Within DFT-PBE, ordered AlSb$_{0.25}$P$_{0.75}$ in P$\bar{4}$3m, no. 215 is found to have an alloy formation enthalpy from the F$\bar{4}$3m parent compounds AlSb and AlP of 66.29 meV per atom.